Calculated properties

When monoclinic Sr$_4$YSc$_7$O$_{16}$ in No. 6 (at p = 8 GPa) is calculated with r2SCAN+D3(BJ)-ATM, the ⟨ε$_∞$⟩ is 4.179 and the directionally averaged long-wavelength refractive index is 2.044.